Calculated properties

V_N near the interfaces of Si3N4 on polar-terminated GaN, GaN (0001) Ga-face against Si3N4, interface 1, 1.4 Å into GaN, site bonded to 4 Ga by HISS (remark: one site in one model; a metastable level in HSE06; the same calculation in HSE06 missed its lab check) -> energy of the +3/+2 transition level relative to the valence-band edge of GaN 0.94 eV, energy of the +2/+1 transition level relative to the valence-band edge of GaN 0.78 eV
V_N near the interfaces of SiO2 on polar-terminated GaN, GaN (0001) Ga-face against SiO2, interface 1, 1.3 Å into GaN, site bonded to 4 Ga by DFT-r2SCAN (remark: one site in one model; a metastable level in HSE06; the defect moves or rebonds away from this site; includes a wider rearrangement of the stack; not converged with the cell's size; the same calculation in HSE06 missed its lab check) -> energy of the +3/+2 transition level relative to the valence-band edge of GaN 1.46 eV, energy of the +2/+1 transition level relative to the valence-band edge of GaN 0.99 eV
a Ga vacancy near the interface of Al2O3 on GaN(0001), 1.6 Å into the GaN from interface 2, the N face, (000-1), of GaN against Al2O3, at a site bonded to 4 N by DFT-HSE06 (remark: one site in one model; a metastable level; this method missed its lab check) -> energy of the 0/-1 transition level relative to the valence-band edge of GaN 1.36 eV, depth of the (0/-1) level below the GaN conduction band minimum 1.85 eV, (0/-1) charge transition level above the VBM of amorphous Al2O3 2.82 eV, trap level (0/-1) below E_C of a-Al2O3 2.62 eV
an N vacancy near the interface of pseudomorphic Al0.25Ga0.75N on GaN(0001), 0.9 Å into the GaN from interface 2, the N face, (000-1), of GaN against Al0.25Ga0.75N, at a site bonded to 1 Al + 3 Ga by DFT-r2SCAN (remark: one site in one model; a metastable level in HSE06; the same calculation in HSE06 missed its lab check) -> energy of the +3/+2 transition level relative to the valence-band edge of GaN 0.04 eV
Ga vacancy near the pseudomorphic Al0.5Ga0.5N/GaN(0001) interface, in Al0.5Ga0.5N, 6.0 Å from interface 2 (GaN (000-1), N face, against Al0.5Ga0.5N), 4 N neighbours by DFT-HSE06 (remark: one site in one model; the defect moves or rebonds away from this site; this method missed its lab check) -> energy of the +3/0 transition level relative to the valence-band edge of GaN 0.49 eV, depth of the (+3/0) level below the GaN conduction band minimum 2.72 eV, energy of the +3/0 transition level relative to the valence-band edge of Al0.5Ga0.5N 0.96 eV, depth of the (+3/0) level below the Al0.5Ga0.5N conduction band minimum 3.19 eV